## CuPdCaP2 (#119)
r2SCAN results
phonon-limited basal-plane resistivity at 300 K: 19.23 μΩ-cm
phonon-induced electrical resistivity in the c direction at 300 K: 13.47 μΩ-cm
EPC constant λ: 0.288
electronic MFP λ_e (T = 300 K): 11.72 nm

## Ru5Mo3 (#187)
r2SCAN results
phonon-limited basal-plane resistivity at 300 K: 18.60 μΩ-cm
phonon-induced electrical resistivity in the c direction at 300 K: 39.24 μΩ-cm
EPC constant λ: 0.797
electronic MFP λ_e (T = 300 K): 3.710 nm

## VMo3Ta2C3 (#156), on the lattice of Ta2Nb3VC3
PBEsol results
phonon-limited basal-plane resistivity at 300 K: 28.34 μΩ-cm
phonon-induced electrical resistivity in the c direction at 300 K: 37.41 μΩ-cm
EPC constant λ: 0.412
electronic MFP λ_e (T = 300 K): 4.654 nm

## RuLaGe3 (#107)
PBEsol results
phonon-limited basal-plane resistivity at 300 K: 30.98 μΩ-cm
phonon-induced electrical resistivity in the c direction at 300 K: 18.18 μΩ-cm
EPC constant λ: 0.339
electronic MFP λ_e (T = 300 K): 7.802 nm

## TiN (P63/mmc)
PBEsol results
phonon-limited basal-plane resistivity at 300 K: 25.53 μΩ-cm
phonon-induced electrical resistivity in the c direction at 300 K: 11.68 μΩ-cm
EPC constant λ: 0.368
electronic MFP λ_e (T = 300 K): 6.114 nm
expt.: TiN (face-centred cubic, Fm-3m): resistivity 21.7 μΩ cm; TiN (fcc, Fm-3m): resistivity 21.7 μΩ cm (293 K)

## TiAg (#187)
PBEsol results
phonon-limited basal-plane resistivity at 300 K: 41.64 μΩ-cm
phonon-induced electrical resistivity in the c direction at 300 K: 113.1 μΩ-cm
EPC constant λ: 0.476
electronic MFP λ_e (T = 300 K): 3.963 nm

## V3Ta3CN2 (#156)
r2SCAN results
phonon-limited basal-plane resistivity at 300 K: 31.04 μΩ-cm
phonon-induced electrical resistivity in the c direction at 300 K: 26.48 μΩ-cm
EPC constant λ: 0.475
electronic MFP λ_e (T = 300 K): 4.512 nm

## Mo4Ta2Nb3 (#164)
r2SCAN results
phonon-limited basal-plane resistivity at 300 K: 8.521 μΩ-cm
phonon-induced electrical resistivity in the c direction at 300 K: 10.22 μΩ-cm
EPC constant λ: 0.363
electronic MFP λ_e (T = 300 K): 10.19 nm

## GaSr5 (#123), on the lattice of Ca5Ga
r2SCAN results
remark: doubtful
phonon-limited basal-plane resistivity at 300 K: 84.74 μΩ-cm
phonon-induced electrical resistivity in the c direction at 300 K: 293.3 μΩ-cm
EPC constant λ: 0.518
electronic MFP λ_e (T = 300 K): 3.709 nm

## ZrVCN (#129), on the lattice of VTiCN
PBEsol results
remark: doubtful
phonon-limited basal-plane resistivity at 300 K: 39.58 μΩ-cm

## PtRh3 (#139)
PBEsol results
phonon-limited basal-plane resistivity at 300 K: 5.486 μΩ-cm
phonon-induced electrical resistivity in the c direction at 300 K: 6.137 μΩ-cm
EPC constant λ: 0.374
electronic MFP λ_e (T = 300 K): 7.106 nm

## Al2IrMo5 (#115)
r2SCAN results
phonon-limited basal-plane resistivity at 300 K: 28.31 μΩ-cm
phonon-induced electrical resistivity in the c direction at 300 K: 25.92 μΩ-cm
EPC constant λ: 0.547
electronic MFP λ_e (T = 300 K): 4.335 nm

## SrAuSi (I-4m2)
r2SCAN results
phonon-limited basal-plane resistivity at 300 K: 106.0 μΩ-cm
phonon-induced electrical resistivity in the c direction at 300 K: 99.99 μΩ-cm
EPC constant λ: 0.740
electronic MFP λ_e (T = 300 K): 2.777 nm

## InNbTaC (#164)
r2SCAN results
phonon-limited basal-plane resistivity at 300 K: 20.03 μΩ-cm
phonon-induced electrical resistivity in the c direction at 300 K: 47.51 μΩ-cm
EPC constant λ: 0.423
electronic MFP λ_e (T = 300 K): 6.444 nm

## Ag4Mg2Ca (#139)
r2SCAN results
phonon-limited basal-plane resistivity at 300 K: 8.537 μΩ-cm
phonon-induced electrical resistivity in the c direction at 300 K: 8.794 μΩ-cm
EPC constant λ: 0.277
electronic MFP λ_e (T = 300 K): 15.60 nm

## Hf2CP (#194)
r2SCAN results
phonon-limited basal-plane resistivity at 300 K: 18.96 μΩ-cm
phonon-induced electrical resistivity in the c direction at 300 K: 104.3 μΩ-cm
EPC constant λ: 0.448
electronic MFP λ_e (T = 300 K): 5.644 nm